First-principles data

We ran Kwant, on bands from HSE06 with spin-orbit coupling on InGa7N8 (Cm) and found that its peak forward tunnelling current is -3.8 log₁₀ of A/cm², its tunnelling resistance at zero bias is 1.9 log₁₀ of Ω cm² and its tunnelling current at a reverse bias of 0.3 V is -0.8 log₁₀ of A/cm².
When As3 Cd1 Ga3 S2 Zn1 (Pmn2_1) is calculated with Kwant, on bands from HSE06 with spin-orbit coupling, the peak forward tunnelling current is 4 log₁₀ of A/cm², the tunnelling resistance at zero bias is -5.3 log₁₀ of Ω cm² and the tunnelling current at a reverse bias of 0.3 V is 5.3 log₁₀ of A/cm².